DFT results

Ir3SeTe5 (P31m) | linear response in r²SCAN | electron-phonon coupling strength 1.03